Formula & Case & Method & Remark & Harmonic vibrational frequency of the band's lowest mode [cm-1] & ν̃_harm of the band's highest-wavenumber component [cm-1] \\
\hline
amorphous SiO2 with 4.1 OH per nm² & band of the bend of CH bonded to two C and Ru (mixed with the C-C stretch of CH bonded to two C and Ru; the 2nd highest in wavenumber of 3 such; 3 modes per cell) at the reacting site before the step O-H* + O-Ru(EtCp)* → (O)2Ru* + EtCpH (earlier: Ru(EtCp)(dmpd) binds at O-H and loses dmpd as Hdmpd; dmpd = 2,4-dimethylpentadienyl), 1.5 nm² cell & r²SCAN+rVV10 & such values missed their lab check in r2SCAN+rVV10; one small patch, and a learned potential made the glass & 1027 & 1071 \\
clean Si0.5Ge0.5(001)-2×1 & band of the antisymmetric C-H stretch of CH3 bonded to Si (2 modes per cell) at the reacting site after the step SiH3CH3(g) → SiH2CH3* + H* (at the two atoms of one dimer (bare Si and bare Si)), 2.5 nm² cell & r²SCAN+rVV10 & the product may have lower forms & 3102 & 3109 \\
clean Ir(111) & band of the antisymmetric C-H stretch of CH3 bonded to C (2 modes per cell) at the reacting site after the step Ru(EtCp)2 → C14H17Ru* + H* (Ru(EtCp)2 dissociates at a C-H bond of an ethyl's CH3), slab model with a cell area of 1.0 nm² & r²SCAN+rVV10 & such values missed their lab check in r2SCAN+rVV10; the product may have lower forms & 3067 & 3082 \\
hydroxylated monoclinic ZrO$_{2}$(001) (bridging OH density 7.5 nm⁻²) & band of the bend of OH bonded to two Zr (mixed with the antisymmetric Zr-O stretch of OH bonded to two Zr; symmetric Zr-O stretch of OH bonded to two Zr; the 4th highest in wavenumber of 4 such; 5 modes per cell), slab model with a cell area of 1.1 nm² & r²SCAN+rVV10 & such values missed their lab check in r2SCAN+rVV10; less sure, as it couples to atoms that were held & 467 & 507 \\
La$_{2}$O$_{3}$(0001) (hexagonal, hydroxylated, 10.0 OH/nm²) & band of the O-H stretch of OH bonded to three La (3 modes per cell) at the reacting site before the step O-H* + HfCl4 → O-HfCl3* + HCl, slab model with a cell area of 1.2 nm² & r²SCAN+rVV10 & such values missed their lab check in r2SCAN+rVV10; one of several forms of this termination & 3804 & 3816 \\
a-InGaZnO$_{4}$ (6.9 OH/nm²) & band of the antisymmetric C-H stretch of CH3 bonded to C (4 modes per cell) at the reacting site before the step O-AlMe(OiPr)* + H2O → O-Al(OH)(OiPr)* + CH4 (earlier: AlMe2(OiPr) monomer binds at O-H and loses Me as CH4), slab model with a cell area of 1.2 nm² & r²SCAN+rVV10 & such values missed their lab check in r2SCAN+rVV10; one small patch, and a learned potential made the glass & 3077 & 3107 \\